r2SCAN+rVV10 with HSE06 band edges gives the trigonal MgBe2N2(0001)/rhombohedral Al6Ge5(10-11) heterojunction a VBM of the film relative to the substrate of -1.87 eV and a CBM of the film relative to the substrate of 2.75 eV.